{"formula": "CsTl(SeH)2", "sg": "I4/m", "xc": "r2SCAN+rVV10", "Bader partial charge averaged over Cs sites [e]": 0.78, "Bader partial charge averaged over Tl sites [e]": 0.54, "Bader partial charge averaged over H sites [e]": -0.11, "Bader partial charge averaged over Se sites [e]": -0.55}
{"formula": "MnPSc", "sg": "No. 189", "xc": "r2SCAN", "d ln M/d ln V": 0.92, "B [GPa]": 115}
{"formula": "SrLaPd2Ge4", "sg": "Amm2", "xc": "r2SCAN", "bare conduction-electron plasma energy E_p [eV]": 4.65, "smallest principal Drude plasma energy ħω_p [eV]": 2.86, "lowest volume plasmon energy E_p [eV]": 12.86, "negative of the ratio of the real to the imaginary part of the permittivity at 633 nm": 0.05, "percentage of solar radiation absorbed by an opaque slab [%]": 44, "daylight transmittance of a 10 nm film [%]": 35}
{"formula": "MgO6TaV2", "sg": "No. 1", "xc": "HSE06", "size of the largest magnetic moment inside any vanadium atomic sphere [μB]": 2.08}
{"formula": "HgKSbSr", "sg": "No. 216", "xc": "r2SCAN shifted to the HSE06 gap with spin–orbit coupling", "direct optical absorption coefficient α at λ = 589 nm [per μm]": 79, "theoretical maximum power conversion efficiency of a 0.5 μm thick solar cell from direct absorption [%]": 30.1}
{"formula": "Al8Cu4SiY", "sg": "No. 139", "xc": "r2SCAN", "Y 4d electron count per atom (filled states)": 2.3, "occupied Y 4d band center relative to the Fermi level [eV]": -2.73, "Cu 3d electron count per atom (filled states)": 9.7, "occupied Cu 3d band center relative to the Fermi level [eV]": -4.37, "Al 3p electron count per atom (filled states)": 2.3, "occupied Al 3p band center relative to the Fermi level [eV]": -3.77}
{"formula": "Ga2GeN4Zn", "sg": "No. 121", "xc": "r2SCAN", "m_e* in the ab plane [m₀]": 0.19, "electron effective mass m_e* along the c direction [m₀]": 0.18}
{"formula": "Ba2CaIn2O6", "sg": "No. 139", "xc": "r2SCAN", "m_e* in the ab plane [m₀]": 0.28, "electron effective mass m_e* along the c direction [m₀]": 0.72}
{"formula": "CrSb2Zr6", "sg": "No. 189", "case": "antimony-121 Mössbauer spectra", "xc": "r2SCAN", "Sb isomer shift δ (vs. InSb) [mm/s]": 2.12, "quadrupole coupling eQV_zz at the Sb site [mm/s]": -0.90, "Sb-site V_zz [×10²¹ V/m²]": 2.06, "electric field gradient asymmetry η at the antimony nucleus": 0.08}
{"formula": "Ca3PbPd3Tl2", "sg": "No. 38", "xc": "r2SCAN", "real permittivity ε′ at 633 nm": -9.5, "ε_2 at 633 nm": 16}
{"formula": "Bi2SbSe3", "sg": "No. 164", "xc": "r2SCAN+rVV10", "plasma frequency [eV]": 0.64, "rms electron group velocity at E_F [×10⁵ m/s]": 3.10, "ρ_0λ product [×10⁻¹⁶ Ω m²]": 429, "minimum plasma energy ħω_p [eV]": 0.21, "maximum plasma frequency [eV]": 0.77, "resistivity × MFP along the best axis [×10⁻¹⁶ Ω m²]": 299}
{"formula": "Ti12NiZn3", "sg": "P4/mmm", "xc": "r2SCAN", "formation energy per atom [eV/atom]": -0.09}
{"formula": "Zr2TiNi", "sg": "P4mm", "xc": "r2SCAN", "modulus of rigidity (G) [GPa]": 38.6, "elastic modulus (E) [GPa]": 104, "transverse contraction ratio": 0.35, "crystal density [g/cc]": 6.64, "B [GPa]": 117, "universal anisotropy index A^U": 0.60}
{"formula": "BaRh2GaP", "sg": "I4mm", "xc": "r2SCAN", "L*": 73, "a* coordinate in CIELAB color space": 3, "b* value": 4, "chroma C*": 5}
{"formula": "C4H3N3", "sg": "No. 7", "xc": "r2SCAN+rVV10", "hull distance [meV atom⁻¹]": 247, "atomization energy per atom [eV/atom]": 5.15, "crystal density [g/cc]": 1.52}
{"formula": "Br2Ca3O4Si", "sg": "No. 2", "xc": "r2SCAN", "B/G": 2.99, "longitudinal wave velocity [km s⁻¹]": 4.77, "speed of sound (transverse waves) [km s⁻¹]": 2.30, "Debye velocity [km s⁻¹]": 2.58, "Debye temperature (Θ_D) [K]": 294, "lower limit of lattice thermal conductivity [W/m-K]": 0.76}
{"formula": "K4CaZn3F12", "sg": "Im-3m", "xc": "r2SCAN", "m_e* (DOS) [m₀]": 0.53, "effective conduction band density of states (300 K) [cm^-3]": 9.7e+18, "E_CB2 − E_CB1 [eV]": 3.08, "hole effective mass [m₀]": 1.5, "m_dh* [m₀]": 1.4, "VB effective density of states at room temperature [cm^-3]": 4.1e+19}
{"formula": "Mg2Sn2Sr", "sg": "No. 11", "xc": "r2SCAN", "bare conduction-electron plasma energy E_p [eV]": 2.69, "smallest principal Drude plasma energy ħω_p [eV]": 0.61, "lowest volume plasmon energy E_p [eV]": 11.62, "percentage of solar radiation absorbed by an opaque slab [%]": 48, "daylight transmittance of a 10 nm film [%]": 19, "spectral width of the hyperbolic regime [eV]": 0.16}
{"formula": "As2C2NbTa3", "sg": "No. 156", "xc": "r2SCAN", "Fermi-level DOS including spin-orbit effects [per eV per atom]": 0.30}
{"formula": "AgCl4CsNa2", "sg": "No. 63", "xc": "r2SCAN+rVV10", "CBM effective mass [m₀]": 0.46}
{"formula": "HoPd3S4", "sg": "Pm-3n", "xc": "r2SCAN", "formation energy per atom [eV/atom]": -1.04}
{"formula": "Ag7Te5", "sg": "No. 12", "xc": "r2SCAN+rVV10", "Fermi-level DOS including spin-orbit effects [per eV per atom]": 0.44}
{"formula": "Ag2SnTeS2", "sg": "Imm2", "xc": "r2SCAN+rVV10", "elastic stiffness constant C11 [GPa]": 79.7, "elastic stiffness constant C12 [GPa]": 37.2, "elastic stiffness constant C13 [GPa]": 48.2, "elastic stiffness constant C22 [GPa]": 71.5, "elastic stiffness constant C23 [GPa]": 43.3, "elastic stiffness constant C33 [GPa]": 58.9}
{"formula": "LiNa2Sb", "sg": "No. 194", "xc": "r2SCAN+rVV10", "formation energy per atom [eV/atom]": -0.63}